Simulation summary

crystal; symmetry; system; theory; remark; formation energy [eV atom⁻¹]
hexagonal PtTi6Te2; P-62m; -; PBEsol; -; -0.60
monoclinic Pb4SSe3; P21/m; -; PET-OMAD-S (machine-learned potential); -; -0.53
orthorhombic AlMg5Ca6; Immm; -; PBEsol; -; -0.11
tetragonal BiRuSc2; P4/mmm; -; HSE06; doubtful: it includes the strain energy of another functional's geometry; -0.69
rhombohedral PtSn3S8; R-3m; two-dimensional structure, layer count 1; r2SCAN+D3(BJ); -; -0.50
orthorhombic Au8Sc3Hf3; Amm2; -; PBEsol; -; -0.65
hexagonal RuTiP; P-62m; -; LDA; doubtful: it includes the strain energy of another functional's geometry; -1.09
CuAg6Pd5Sn4; Fmm2; -; r2SCAN+rVV10; doubtful: it includes the strain energy of another functional's geometry; -0.20
monoclinic Al2Sr3Ge4; C2/m; -; LDA; doubtful: it includes the strain energy of another functional's geometry; -0.57
orthorhombic SnZr3O8; Immm; -; r2SCAN+rVV10; doubtful: it includes the strain energy of another functional's geometry; -3.33
PbCl2F; I4/mmm; -; r2SCAN; -; -1.38
monoclinic HfKO3; C2/m; -; HSE06; -; -2.60